Compound & Space group & System & Functional & Result \\
\hline
ZrMn3In6 & Pm & - & DFT (PBEsol) & N(E) within ~0.4 eV of EF 0.610 states/eV per atom; near-EF spin polarization -21.01 %; largest on-site spin moment 3.460 μ_B; ΔH_mix relative to Mn2In3 (P4/m) and Zr2In3 (P4/m) 3.740 meV per atom \\
MoNbSSe3 & Pmm2 & - & r2SCAN+D3(BJ) & N(E) within ~0.4 eV of EF 0.453 states/eV per atom \\
Pt2Cu & C2/m & Zn substituting for Cu (next to 2 Cu and 10 Pt), 25% Zn & mBEEF & N(E) within ~0.4 eV of EF 0.760 states/eV per atom \\
Zn3AuMg2 & Fmmm & neutral Mg vacancy (next to 4 Au, 2 Mg and 8 Zn), 36-atom supercell & r2SCAN meta-GGA & N(E) within ~0.4 eV of EF 0.282 states/eV per atom \\